Task: estimate the r2SCAN+rVV10 result for the reaction O-H* + Mo(NMe2)4 → O-Mo(NMe2)3* + HNMe2 (Mo(NMe2)4 = tetrakis(dimethylamido)molybdenum) on methylated amorphous SiO2 with 2.8 Si-CH3/nm² and 1.4 OH/nm² (model of SiOCH) (1.45 nm² cell) (remark: one patch of a glass that a learned potential made; the slab may have a lower form).
Answer: H–N separation at the saddle point for the bond that forms 1.30 Å, Mo–O separation at the saddle point for the bond that forms 2.97 Å, d_TS(O–H) of the bond cleaved in the reaction 1.18 Å, d_TS(Mo–N) of the bond cleaved in the reaction 2.05 Å, lower bound on the imaginary frequency along the reaction coordinate at the transition state 502 1/cm and zero-point correction to the activation energy measured from the separated reactants -0.03 eV

Task: estimate the r2SCAN+rVV10//rev-vdW-DF2 result for cyclo[CCCHCHCHCH]* + O* → cyclo[CCCCHCHCH]* + OH* on Ir(211) (remark: not checked against measurements).
Answer: reaction energy at infinite separation of the adsorbed species 0.18 eV